DFT results

At the PBE+U level, Ca₄VNbO₈ [#65] shows a maximum local spin moment of 1.760 μB. According to DFT-PBE, Li₂Ni₃NbO₈ [#186] (-4.5% (0001) biaxial strain, out-of-plane dimension fixed) has a maximum local spin moment of 0.705 μB, an energy relative to the unstrained structure of 48.52 meV/atom and a mean in-plane stress σ∥ (positive = tensile) of -18.59 GPa. At the DFT-r2SCAN level, NaFe₅F₁₂ [#65] shows a maximum local spin moment of 3.940 μB. At the optB88-vdW level, WVSeTe₃ [#156] (lattice parameters set to WMoSeTe₃ values) shows a maximum local spin moment of 0.974 μB. According to SCAN, TiTaO₄ [#113] ((001) in-plane biaxial strain of -2.25%) has a maximum local spin moment of 0.837 μB. In the lab, BiFeO3 (R3c) at ambient pressure shows an ordered moment of 3.75 μB (for Fe). According to DFT-PBE, R-phase BiFeO₃ (at 10 GPa) has a maximum local spin moment of 3.599 μB. According to DFT-PBE, Ba₃Ni₄P₄ [#71] has a maximum local spin moment of 0.000 μB. At the DFT-PBE level, BaCo₂As₄ [#70] shows a maximum local spin moment of 0.500 μB.